First-principles data

Crystal & Space group & System & Functional & Remark & ¹³C hyperfine tensor eigenvalue with the smallest absolute value [MHz] & A(¹³C) principal value (second largest in magnitude) [MHz] & ¹³C hyperfine tensor eigenvalue with the largest absolute value [MHz] & Part of the ¹³C hyperfine constant a_iso due to core-electron spin polarization [MHz] \\
\hline
4H-carborundum & - & Si–N defect pair (Si(C)–N(C)), 4H polytype, charge 0, spin 1/2, on the hexagonal site of C and the quasi-cubic site of C, about Cs symmetry, nucleus: C with 4 Si at 1.85 to 1.89 Å, 1.87 Å from the atom with the most spin, mean of 2 alike & DFT-HSE06 & this charge is never the stable one & 22.9 & 23.2 & 30.1 & -1.43 \\
C (carbon) & Fd-3m & Pd on a lattice site (Pd(C)), charge 0, spin 1, about C3v symmetry, nucleus: C with 3 C at 1.48 to 1.51 Å and 1 Pd at 1.86 Å, 1.86 Å from the atom with the most spin, mean of 3 alike & DFT-HSE06 & - & 1.72 & 3.39 & 62.7 & -24.7 \\